SrCa2PbSe4 (P2/m)
functional: r2SCAN shifted to the HSE06 gap + SOC
589 nm refractive index along an indicatrix axis inclined at 9° to a: 2.78
refractive index at 589 nm for light polarized along b: 2.84
refractive index approximately perpendicular to (001) at a wavelength of 589 nm: 2.85

CsBiSnCl6 (P312)
functional: r2SCAN+rVV10 shifted to the HSE06 gap
n_o(589 nm): 1.93
refractive index at 589 nm for light polarized along c: 1.91

Li3PaSn2Se6 (C2/m)
functional: r2SCAN shifted to the HSE06 gap
refractive index along c* at a wavelength of 589 nm: 3.01
refractive index at 589 nm for light polarized along b: 3.59
RI at 589 nm (along a): 3.60

FrTlNiF6 (Imma)
functional: r2SCAN+U shifted to the HSE06 gap
RI at 589 nm (along a): 1.64
refractive index at 589 nm for light polarized along b: 1.60
refractive index at 589 nm for light polarized along c: 1.62

Au2Al2SeS3 (C2)
functional: r2SCAN shifted to the HSE06 gap
index of refraction at 589 nm for light polarized 51° from the c-axis: 2.65
refractive index at 589 nm for light polarized along b: 2.71
589 nm refractive index along an indicatrix axis inclined at 21° to a: 2.72

NaTlNiCl6 (P-31c)
functional: r2SCAN+U+rVV10 shifted to the HSE06 gap
n_o(589 nm): 1.99
refractive index at 589 nm for light polarized along c: 1.92

Cs2NaSnOF5 (I4mm)
functional: r2SCAN shifted to the HSE06 gap
n_o(589 nm): 1.55
refractive index at 589 nm for light polarized along c: 1.58

ScSnF7 (P21)
functional: r2SCAN shifted to the HSE06 gap
589 nm refractive index along an indicatrix axis inclined at 10° to a: 1.49
refractive index at 589 nm for light polarized along b: 1.51
index of refraction at 589 nm for light polarized 24° from the c-axis: 1.52